freestanding (011)-oriented HfO₂ thin film 6 cation layers thick, cut from the ferroelectric orthorhombic Pca2_1 phase, polar axis along c, clean surfaces | r2SCAN+rVV10 (remark: not checked against measurements; it may have no barrier to the lower form; only metastable) | average metal–oxygen bond distance for O bonded to 2 cations at the positively poled surface 2.00 Å | avg. Bader charge of O (CN = 2, +P surface) -1.26 e | average metal–oxygen bond distance for O bonded to 3 cations at the positively poled surface 2.14 Å | avg. Bader charge of O (CN = 3, +P surface) -1.34 e